Simulation summary

vdW-DF2 gives RuO₄(ads) on clean Rh(111) (undissociated, 1.01 molecules/nm²) (remark: the same calculation in r2SCAN+rVV10 missed its lab check; partly dissociated, with a bond stretched by over 18%; at best metastable, as a reacted form is lower in r2SCAN+rVV10) an adsorption energy (negative if bound) of -2.20 eV.

rev-vdW-DF2 predicts that the reaction Mo(C6H6)* → Mo(cyclo[CCHCHCHCHCH])* + H* on Si-terminated tetragonal MoSi2(112) precovered with 9.7 Si per nm² (supercell area of 1.24 nm²) (remark: this method puts whole depositions too far uphill; the surface itself rearranges; the layer rearranges into a lower form than its reference; the layer has a lower arrangement that the search missed) has a ΔE_rxn (species adsorbed separately) of 0.29 eV.

optB88-vdW//r2SCAN+rVV10 gives the reaction HfCpCl3 → Hf(C5H5)Cl2* + Cl* (HfCpCl3 = trichloro(cyclopentadienyl)hafnium) on bare Cu(111) slab (surface cell area 0.88 nm²) (remark: not checked against measurements) a ΔE_rxn (separated reactants → adsorbed products) of -0.83 eV.

RPBE gives Al₂O₃ (aluminium oxide) (space group R3̄c, No. 167) (corundum structure, uniaxial compression along [101̄0], all other stress components relaxed) (remark: not checked against measurements; in r2SCAN an instability sets in before the peak; the crystal gives way abruptly) a theoretical compressive strength at the first true-stress peak of 161.4 GPa and an engineering compressive strain at the ideal compressive strength of 24.5 %.

HISS + transition-state theory with r2SCAN prefactors predicts that an O vacancy in amorphous In-Zn oxide (In:Zn = 1:5) (150-atom sample no. 6) (remark: a learned potential made the glass; not checked against measurements) has a log10 of the effective defect diffusivity in cm²/s at 100 °C, Fermi level at the conduction band minimum, including trapping at charge 0 of -19.3, a log10 of the effective defect diffusivity in cm²/s at 200 °C, Fermi level at the conduction band minimum, including trapping at charge 0 of -15.3, a log10 of the effective defect diffusivity in cm²/s at 300 °C, Fermi level at the conduction band minimum, including trapping at charge 0 of -12.7 and a log10 of the effective defect diffusivity in cm²/s at 400 °C, Fermi level at the conduction band minimum, including trapping at charge 0 of -10.9.

transition-state theory on rev-vdW-DF2//r2SCAN+rVV10 gives the reaction Ru(tmm)(CO)3 → C7H5O3Ru* + H* (by C-H scission; Ru(tmm)(CO)3 = tricarbonyl(trimethylenemethane)ruthenium) on bare W(110) slab (in-plane cell area 1.13 nm², pressure of the gas 10 Pa) (remark: this method missed its lab check on sticking probabilities; the adsorbed molecule has a nearly broken bond) an activation energy for reaction out of the adsorbed state from the Arrhenius equation at 250 °C of 0.24 eV and a log10 of the surface reaction rate constant relative to the adsorbed state, k in s⁻¹, T = 250 °C of 11.2.

CCSD(T)//ωB97X-D3(BJ) gives TaF⁻ formation by electron attachment to gas-phase TaFCl with loss of a neutral chlorine atom (remark: not checked against measurements; a ground state's spin is unsure) a thermodynamic threshold (T = 0 K) of 4.28 eV.

optB88-vdW//r2SCAN+rVV10 gives the reaction O-H* + HfCl4 → O-HfCl3* + HCl at a full inhibitor layer of (dimethylamino)trimethylsilane (bound by SiMe3(NMe2) + H* → SiC3H9* + C2H7N; 2.7 per nm²), less one molecule per cell, on amorphous MoO₃ with 4.1 × 10¹⁴ OH/cm² (model of Mo native oxide) (surface cell area 1.46 nm²) (remark: not checked against measurements; a surface atom is drawn up, over an unknown barrier; one patch of a glass that a learned potential made) a ΔE_rxn (separated reactants → adsorbed products) of -0.73 eV and a reaction energy between isolated reactants and isolated products of -0.37 eV.

scalar-relativistic Hartree-Fock predicts that an isolated system of one neutral scandium atom and one neutral bismuth atom (zero of energy at infinitely separated atoms, lowest electronic state obtained) (remark: not checked against measurements) has a pair potential V(r) at r = 0.3 Å of 9854.6 eV, a pair potential V(r) at r = 0.35 Å of 6622.2 eV, a pair potential V(r) at r = 0.4 Å of 4557.0 eV, a pair potential V(r) at r = 0.45 Å of 3234.1 eV, a pair potential V(r) at r = 0.5 Å of 2367.5 eV and a pair potential V(r) at r = 0.6 Å of 1340.5 eV.

r2SCAN+rVV10 predicts that the reaction O-H* + HfCl4 → O-HfCl3* + HCl at a full inhibitor layer of tris(dimethylamino)(methyl)silane (bound by SiMe(NMe2)3 + H* → SiC5H15N2* + C2H7N; 1.4 per nm²), less one molecule per cell, on a-SiO₂ (4.1 OH/nm²) (surface cell area 1.45 nm²) (remark: one patch of a glass that a learned potential made; the slab has a lower form) has a length of the reacting H–Cl bond in the transition-state structure of 1.44 angstrom, a length of the reacting Hf–O bond in the transition-state structure of 2.09 angstrom, a length of the reacting O–H bond in the transition-state structure of 1.39 angstrom and a length of the reacting Hf–Cl bond in the transition-state structure of 2.79 angstrom.

rev-vdW-DF2 predicts that F₂ adsorbed on a bare RuAl(110) slab (coverage 1.00 per nm², reacted: split into 2 × F (on Al and Ru), 1 F-F bond opened) has a shortest bond from adsorbate F to surface Al of 1.77 angstrom.

LAK on r2SCAN geometries gives an O atom (bonded to 3 In and 1 Zn at 1.95 to 2.25 Å) in amorphous In-Ga-Zn oxide (In:Ga:Zn = 3:1:2) (defect-free, quenched sample 2) (remark: such values missed their lab check; a learned potential made the glass) a ¹⁷O quadrupole coupling C_Q (eQV_zz/h) of -1.84 MHz.

DFT (r2SCAN) gives Si• with Ge, O and Si back bonds near the interface of HfO₂/SiO₂ on Si₀.₅Ge₀.₅(001) coherently strained to Si (0.4 Å into the Si0.5Ge0.5 from interface 4, the lower (001) face of Si0.5Ge0.5 against SiO2, total charge +1, reaction: Si-H + H on an anion → bare Si + H2) (remark: one path at one site in one model; the reactants have a lower arrangement; only H's modes are counted; the same calculation in HSE06 missed its lab check) a zero-point energy contribution to the forward reaction barrier for hydrogen (¹H) of -0.201 eV, a zero-point energy contribution to the forward reaction barrier for deuterium of -0.142 eV, a ZPE(transition state) − ZPE(final state) for hydrogen of -0.053 eV, a zero-point contribution to the barrier of the back reaction with deuterium of -0.037 eV, a ZPE(final state) − ZPE(initial state), H isotope of -0.148 eV and a zero-point energy contribution to ΔE of reaction, with deuterium of -0.105 eV.

a mean-field microkinetic model on optB88-vdW//rev-vdW-DF2 (worse than guessing on published processes) predicts that thermal atomic layer deposition of ruthenium on Ru(0001) from alternating pulses of Ru(p-cymene)(tmm) and HCOOH (doses: 10 Pa for 2 s then 100 Pa for 10 s, with 5 s purges, cymene: p-cymene, tmm: trimethylenemethane) (remark: this model missed its lab check; the model has no sink for the precursor's carbon, so any that stays limits growth; no growth of Ru, with solid C favoured; that may be false, as this functional puts deposition too far uphill) has a net Ru growth per cycle at 200 °C of 0.00 atoms/nm² and a net Ru growth per cycle at 300 °C of 0.029 atoms/nm².

RPBE on r2SCAN+rVV10 geometries gives single Ni atom on freestanding InSe monolayer with one Se vacancy in the top Se layer (remark: not checked against measurements; from below, a trap on the path costs more to leave) a penetration barrier from above, relative to the landing site of 0.91 eV and a penetration barrier from below, relative to the landing site of 0.52 eV.

a collision-limit estimate on r2SCAN-D4//PBE0-D3(BJ) gives the gas-phase reaction [ZnCl(NH2)]2 → 2 ZnCl(NH2) (remark: not checked against measurements) an upper bound on log10(k∞/s⁻¹) at 200 °C of 1.3, an upper bound on log10(k∞/s⁻¹) at 300 °C of 4.4 and an upper bound on log10(k∞/s⁻¹) at 400 °C of 6.7.

HSE06 on r2SCAN+rVV10 geometries predicts that tetragonal ZrO₂:Ge (P42/nmc, Ge at 6.25% of cations) (in-plane lattice fixed to the polar phase's (111) plane at -2% biaxial strain, most stable orientation of this phase, one Zr₃₀Ge₂O₆₄ special quasirandom structure) (remark: not checked against measurements) has a calculated VBM–CBM gap (counting any defect levels) of 5.81 eV.

rev-vdW-DF2 predicts that Cu substituting for one Al atom in the top layer of Al/Ni-terminated NiAl(110) has a perpendicular height of copper measured from the outermost atoms of the clean surface of -0.12 angstrom, an off-site displacement of Cu of 0.12 angstrom, a distance between Cu and the closest Ni atom of 2.52 angstrom, a distance between Cu and the closest Al atom of 2.82 angstrom, an atoms-in-molecules (AIM) charge of copper of -0.11 e and a largest atomic displacement in the host lattice of 0.06 angstrom.

DFT (r2SCAN) gives the C(Si)-Hᵢ complex in c-elemental silicon (charge +1, C3v symmetry, local vibrational mode: the highest of 4, mainly a stretch of C-H) a deuterium isotopic shift Δν in the harmonic approximation (D substituted for the defect H) of -705.4 cm^-1, a ν(H)/ν(D) (harmonic, H → D at the defect) of 1.361 and a Δω_harm (¹²C→¹³C at defect C) of -7.8 cm^-1.

hybrid DFT (HSE06) gives interstitial Cr in As2Se3 (space group C2/m) (remark: a lower state may be missing; this method missed its lab check) a lowest thermodynamically stable charge state of 0.00 e.

r2SCAN+rVV10 predicts that Cr single atom on pristine 1H-phase MoTe₂ monolayer, free-standing (at the global energy minimum) has an atom-to-midplane distance of the sheet of 0.00 angstrom, an electrons lost by Cr according to Bader charge analysis of 0.62 e, a Hirshfeld magnetic moment of Cr of 1.95 μB, a net spin magnetization of 2 μB, a shortest Cr–Mo interatomic distance of 2.43 angstrom and a shortest Cr–Te interatomic distance of 2.69 angstrom.

rev-vdW-DF2 gives O adatom on N/Ti-terminated TiN(100) a shortest O–Ti bond length between adsorbate and surface of 1.65 angstrom.

LAK on r2SCAN geometries predicts that an O atom (bonded to 2 In and 2 Zn; 2.46 Å from the defect) at an O vacancy holding two H (charge 0; as two H on metals; the missing O was bonded to 2 In and 1 Zn; nearest metals In at 2.0 Å, In at 2.1 Å, Zn at 2.2 Å, Ga at 2.9 Å and Zn at 3.3 Å) in InGaZnO₄ quenched into the amorphous state at 3 K ps⁻¹ (remark: such values missed their lab check; a learned potential made the glass) has a ¹⁷O quadrupole coupling C_Q (eQV_zz/h) of -3.89 MHz.

hybrid DFT (HSE06) gives the Cl(S)-V(S) complex in zinc-blende ZnS (minimum-energy geometry along the jump path) (remark: a rival form or path lies close; not checked against measurements) a lowest eigenvalue of the elastic dipole tensor in charge state +1, with the Fermi level at the VBM (positive for lattice expansion) of -6.8 eV, an elastic dipole tensor, middle principal component, q = +1, EF at VBM, positive if the defect expands the lattice of -2.4 eV and a largest elastic dipole eigenvalue at charge +1, Fermi energy at the valence-band maximum (positive if the lattice expands) of 0.5 eV.